Formula, Symmetry, Case, Method, Remark, Result, experiment
triclinic S2Sc3Te2, P-1, -, r2SCAN+rVV10, -, mean density of states in a window of roughly ±0.4 eV centred on E_F 0.326 states/eV per atom, -
hexagonal Mg7Sb, P-6m2, "neutral Mg monovacancy (V_Mg) (site 1 of 3), 48 atoms per supercell", DFT-LDA, doubtful, mean density of states in a window of roughly ±0.4 eV centred on E_F 0.403 states/eV per atom, -
trigonal ordered Hf0.5Ti4.5Ge3, P312, "neutral Ti monovacancy (V_Ti) (site 4 of 4), 32 atoms per supercell", optPBE-vdW, -, mean density of states in a window of roughly ±0.4 eV centred on E_F 0.801 states/eV per atom, -
In4GaAs3N2, C2/m, -, r2SCAN meta-GGA, -, mean density of states in a window of roughly ±0.4 eV centred on E_F 0.313 states/eV per atom, -
orthorhombic AlC2Nb4, Cmcm, "Cd substituting for Al (Cd_Al), 1/4 substitution", r2SCAN meta-GGA, -, mean density of states in a window of roughly ±0.4 eV centred on E_F 0.413 states/eV per atom, -
tetragonal AgCu8, I4/mmm, -, r2SCAN meta-GGA, -, mean density of states in a window of roughly ±0.4 eV centred on E_F 0.278 states/eV per atom, -
hexagonal BCo3FeY, P6/mmm, -, HSE06 hybrid DFT, -, mean density of states in a window of roughly ±0.4 eV centred on E_F 0.315 states/eV per atom; spin polarization P close to the Fermi level -18.85 %; largest local spin magnetic moment μ_spin 3.035 μB, "ordered moment = 1.9 μB (for Fe, 300 K, 2c site, neutron diffraction)"
orthorhombic Al3Cu4GaY2, C222, "Si substituting for Al (Si_Al) (4-fold site), 1/9 substitution", r2SCAN meta-GGA, -, mean density of states in a window of roughly ±0.4 eV centred on E_F 0.432 states/eV per atom, -
trigonal Ag2Al4CuIr, P3m1, "Ni substituting for Ir (Ni_Ir), 1/4 substitution", SG4, -, mean density of states in a window of roughly ±0.4 eV centred on E_F 0.234 states/eV per atom, -
tetragonal Si2SnY5, I4/mcm, -, DFT (PBEsol), doubtful: it relaxed to a cell whose proportions differ from the given one's by over 8%, mean density of states in a window of roughly ±0.4 eV centred on E_F 1.116 states/eV per atom, -
monoclinic Ag5Al7, P2/m, "neutral Ag monovacancy (V_Ag) (next to 6 Ag and 6 Al), 24 atoms per supercell", r2SCAN meta-GGA, -, mean density of states in a window of roughly ±0.4 eV centred on E_F 0.341 states/eV per atom, -
cubic InIr7, Fm-3m, "neutral In monovacancy (V_In), 32 atoms per supercell", SG4, doubtful, mean density of states in a window of roughly ±0.4 eV centred on E_F 0.867 states/eV per atom, -
YB4, P4/mbm, "Ta substituting for Y, 1 in 8", rev-vdW-DF2, -, mean density of states in a window of roughly ±0.4 eV centred on E_F 0.133 states/eV per atom, -
ZrTiMoCu, F-43m, "Cr substituting for Ti, 1 in 8", DFT (PBEsol), -, mean density of states in a window of roughly ±0.4 eV centred on E_F 0.802 states/eV per atom; spin polarization P close to the Fermi level 4.97 %; largest local spin magnetic moment μ_spin 1.795 μB, -
rhombohedral Bi2Ge3S6, R3m, "neutral S monovacancy (V_S) (site 1 of 6), 33 atoms per supercell", OFR2, -, mean density of states in a window of roughly ±0.4 eV centred on E_F 0.228 states/eV per atom, -
enargite-type Cu3S4Sb, -, "Mg substituting for Cu (Mg_Cu) (site 1 of 2), 1/12 substitution", r2SCAN meta-GGA, -, mean density of states in a window of roughly ±0.4 eV centred on E_F 0.295 states/eV per atom, -
Sc4AsSbBi2, P2/m, "Sn substituting for Bi (site 1 of 2), 1 in 8", r2SCAN meta-GGA, -, mean density of states in a window of roughly ±0.4 eV centred on E_F 0.235 states/eV per atom, -
tetragonal CaP2Pt4, P4_2/mnm, -, DFT-LDA, -, mean density of states in a window of roughly ±0.4 eV centred on E_F 0.457 states/eV per atom, -
orthorhombic CoHfSi, Pnma, -, DFT-LDA, -, mean density of states in a window of roughly ±0.4 eV centred on E_F 0.685 states/eV per atom, -
monoclinic Hf5Ir6Mg, C2/m, "Fe substituting for Ir (Fe_Ir) (next to 6 Hf, 4 Ir and 2 Mg), 1/12 substitution", r2SCAN meta-GGA, -, mean density of states in a window of roughly ±0.4 eV centred on E_F 0.504 states/eV per atom, -
CrRh8, I4/mmm, "neutral Rh vacancy (next to 2 Cr and 10 Rh), 27-atom cell", DFT-LDA, -, mean density of states in a window of roughly ±0.4 eV centred on E_F 1.216 states/eV per atom, -
tetragonal Al2Ni2Zn, P4/mbm, "Li substituting for Zn (Li_Zn), doped with 25% lithium", DFT (PBEsol), -, mean density of states in a window of roughly ±0.4 eV centred on E_F 0.312 states/eV per atom, -
rhombohedral ordered Hf0.5Ti0.5N, R-3m, "C substituting for N (C_N), 1/14 substitution", HSE06 hybrid DFT, -, mean density of states in a window of roughly ±0.4 eV centred on E_F 0.302 states/eV per atom, -
BaMg2AuSi, Fmm2, -, HSEsol, -, mean density of states in a window of roughly ±0.4 eV centred on E_F 0.350 states/eV per atom, -